First-principles data

At the PBEsol on HSE06 geometries level, Au on Si's site next to N on Si's site in diamond cubic Si [Fd-3m] (charge +1, spin 1/2, about C1 symmetry, nucleus: Au with 3 Si at 2.42 to 2.44 Å, part of the defect, 2.42 Å from the atom with the most spin) shows a spin density integrated over the atom's Voronoi cell of 0.149 electrons.